rhombohedral TaTi$_3$O$_8$ (R$\bar{3}$)
functional: hybrid DFT (HSE06)
density of states within about 0.4 eV of the Fermi level: 0.140 states/eV per atom
spin polarisation near the Fermi level: 98.96 %
largest spin moment on one atom: 0.278 μB

tetragonal ordered Ge$_{0.5}$Sn$_{0.5}$PbC (I$\bar{4}$m2)
functional: rVV10
computed band gap: 0.00 eV

FrCrF6 (R-3m), spins alternating (10-11) planes
functional: DFT (r2SCAN)
volume: 18.0 Å³/atom

TiTa3C2 (C2/m)
functional: PET-MAD-S 1.6 (machine-learned potential)
remark: without LO-TO splitting
highest zone-center phonon frequency: 703 cm-1

tetragonal ScSbS (P4/nmm)
functional: AM05
density of states within about 0.2 eV of the Fermi level: 0.115 states/eV per atom

ZrTiSn2Se2 (P4mm)
functional: SOGGA
remark: without LO-TO splitting
highest zone-center phonon frequency: 271 cm-1

tetragonal Pt$_2$Ag (I4/mmm)
functional: vdW-DF-cx
volume: 15.7 Å³/atom

hexagonal Hf$_5$Sb$_4$ (P6$_3$/mcm)
functional: optB88-vdW
density of states within about 0.4 eV of the Fermi level: 0.547 states/eV per atom

C8H18N4O6 (P21/c), at 2 GPa
functional: DD-PBE0
computed smallest direct gap: 7.037 eV

tetragonal YScAu$_2$Cd$_2$ (P4/mmm), (110)-plane biaxial strain: +3%, cell clamped out of plane
functional: DFT (r2SCAN)
computed band gap: 0.00 eV

orthorhombic Cu$_2$CdSiSe$_2$Te$_2$ (Fmm2), (100) in-plane biaxial strain of -2.25%
functional: DFT-PBEsol
volume: 24.0 Å³/atom

monoclinic ordered Cs$_{0.5}$Rb$_{0.5}$Ag$_3$Te$_2$ (C2/m), uniaxial strain ε = -1.6% along [001]
functional: DFT-PBEsol
energy relative to the unstrained cell: 0.416 meV/atom
uniaxial stress, positive in tension: -0.227 GPa